Calculated properties

crystal & symmetry & theory & formation energy [eV/atom] \\
\hline
tetragonal Au2 Cu1 Ge1 Te4 & I-4, tetragonal & r²SCAN+rVV10 & 0.0 \\
tetragonal Al1 Hf2 Ni4 Si3 & P-4m2, tetragonal & r2SCAN & -0.8 \\
hexagonal Fe1 S8 Ta4 & P6$_{3}$/mmc, hexagonal & r2SCAN & -1.2 \\
monoclinic Au5 Mg4 Pd1 & C2/m, monoclinic & r2SCAN & -0.6 \\
Mg2Ag5Au5 & C2/m & r2SCAN & -0.2 \\
tetragonal As1 Ca1 Cu1 Pd2 & P4/nmm, tetragonal & r2SCAN & -0.7 \\
RbNaTeO4 & P63 & r2SCAN & -1.5 \\
rhombohedral Al4 Co1 Pt1 Rh2 & R-3m, rhombohedral & r2SCAN & -1.0 \\
WNi8 & I4/mmm & r2SCAN & 0.0 \\
V4O5(PO4)2 & P1 & r²SCAN+U & -2.5 \\
Hf3SnN2 & P63/mmc & r2SCAN & -1.4 \\
orthorhombic Cs1 Ga1 H4 & Pnma, orthorhombic & r2SCAN & -0.3 \\
orthorhombic Ag1 Mo1 Na1 O4 & Pnma, orthorhombic & r2SCAN & -1.8 \\
π-Mg$_{3}$FeAl$_{9}$Si$_{5}$ & - & r2SCAN & -0.1 \\
monoclinic Cs2 Sn1 Te6 Th2 & C2/m, monoclinic & r²SCAN+rVV10 & -1.2 \\
PdBiSb & F-43m & r²SCAN+rVV10 & -0.2 \\
orthorhombic Nb1 Ru1 Ta14 & Cmmm, orthorhombic & r2SCAN & -0.1 \\
tetragonal La1 Pd1 Pt1 Si1 & P4/nmm, tetragonal & r2SCAN & -1.0 \\
monoclinic Cu2 In1 Sc8 & C2/m, monoclinic & r2SCAN & -0.2 \\
C15H11ClO4 & P21 & r²SCAN+rVV10 & -0.3 \\
trigonal Ga7 In2 & P-31m, trigonal & r2SCAN & 0.1 \\
rhombohedral Ce3 Rh2 & R-3, rhombohedral & r2SCAN & -0.6 \\
tetragonal Bi1 Cu2 O2 Pr1 S2 & P4mm, tetragonal & r2SCAN & -1.5 \\
tetragonal Hf1 In1 N1 Ti2 & P4/mmm, tetragonal & r2SCAN & -0.9 \\
tetragonal Ag1 In1 Sn2 Sr1 & I-4m2, tetragonal & r2SCAN & -0.3 \\
K2AmF7 & C2/c & r2SCAN & -3.1 \\
hexagonal Br3 Ce3 O6 Ta1 & P6$_{3}$/m, hexagonal & r²SCAN+U & -3.2 \\
ScMoB3 & Cmcm & r2SCAN & -0.8 \\
trigonal Li2 Sr3 Tl1 & P-3m1, trigonal & r2SCAN & -0.2 \\
orthorhombic Pd1 Rh3 Sb2 & Pmc2$_{1}$, orthorhombic & r2SCAN & -0.4 \\
monoclinic Cl2 Pt1 Se2 & C2/m, monoclinic & r²SCAN+rVV10 & -0.6 \\
monoclinic C$_{15}$H$_{11}$Br$_{2}$MnN$_{3}$ & C2/c, monoclinic & r²SCAN+rVV10 & -0.1 \\